Computed values

When Ca2TiPbO6 in Fm-3m is calculated with PBEsol, the heat of formation is -2.36 eV/atom.
When tetragonal TaNb2AsO10 in P-4, No. 81 is calculated with PBEsol, the heat of formation is -2.35 eV/atom.
When wurtzite InP in P63mc, No. 186 is calculated with PET-OMat-S (machine-learned potential), the heat of formation is -0.23 eV/atom. When InP (F-43m) is measured, the formation enthalpy is -88.7 kJ/mol, or -0.46 eV/atom (298 K).
We ran PBE on CoPd2Si6 in Immm and found that its heat of formation is -0.24 eV/atom.
We ran r2SCAN on tetragonal Sr2TiNbO6 in P4/mmm, No. 123 (remark: doubtful: it includes the strain energy of another functional's geometry) and found that its heat of formation is -3.26 eV/atom.
We ran SCAN on orthorhombic LiAlSn2O6 in Pmm2, No. 25 (remark: doubtful: it includes the strain energy of another functional's geometry) and found that its heat of formation is -1.99 eV/atom.
When rhombohedral MgSnO3 in R32, No. 155 is calculated with vdW-DF-cx (remark: doubtful: it includes the strain energy of another functional's geometry), the heat of formation is -2.19 eV/atom.
We ran optB88-vdW on hexagonal CoCu in P-6m2, No. 187 (remark: doubtful: it includes the strain energy of another functional's geometry) and found that its heat of formation is 0.16 eV/atom.
When trigonal Hf4NbTa5Si6 in P3, No. 143 is calculated with LDA (remark: doubtful: it includes the strain energy of another functional's geometry), the heat of formation is -0.65 eV/atom.
We ran SevenNet-l3i5 (machine-learned potential) on hexagonal SrFI in P63/mmc, No. 194 and found that its heat of formation is -2.86 eV/atom.
When orthorhombic NbZrVN3 in Fmm2, No. 42 is calculated with PBE, the heat of formation is -1.18 eV/atom.
We ran PBE on MnFeCo2 in P4/mmm and found that its heat of formation is -0.06 eV/atom.
When orthorhombic LiGa2As2 in Cmmm, No. 65 is calculated with PBE (remark: doubtful: it includes the strain energy of another functional's geometry), the heat of formation is 0.03 eV/atom.
When monoclinic MgZnW2O8 in P2, No. 3 is calculated with PBEsol, the heat of formation is -2.26 eV/atom.
When monoclinic Y2HfTiO7 in C2/m, No. 12 (C2/m order with 100% unlike pairs) is calculated with r2SCAN (remark: doubtful: it includes the strain energy of another functional's geometry), the heat of formation is -3.68 eV/atom.
When hexagonal MnFe3 in P-6m2, No. 187 is calculated with AM05 (remark: doubtful: it includes the strain energy of another functional's geometry), the heat of formation is -0.06 eV/atom.